We ran GGA-PBEsol on the (110) surface of full-Heusler Co$_2$MnGa (6.0 Å film) and found that its average nearest-neighbor distance is 2.385 Å, its z$_{max}$ − z$_{min}$ of the slab's atomic positions is 4.252 Å and its minimum interatomic distance is 2.331 Å.
When the (100) surface of monoclinic GaAlO$_3$ (17.7 Å film) is calculated with LDA, the ionisation energy is 7.5 eV.
We ran r²SCAN on the (11-20) surface of In3Al2AsSb4 (R3m) (4.4 Å film) (remark: doubtful: it includes the strain energy of another functional's geometry) and found that its γ$_{surf}$ is 0.4 J m-2.
We ran PET-MAD-S 1.6 (machine-learned potential) on SnGeSiN4 (P21/m) and found that its G$_{VRH}$ is 64.47 GPa, its VRH Young's modulus is 173.0 GPa, its Poisson's ratio from the Hill-averaged bulk and shear moduli is 0.342, its empirical Vickers hardness estimate is 9.735 GPa, its isotropic aggregate V$_P$ is 7.303 km/s and its v$_t$ (polycrystal) is 3.582 km/s.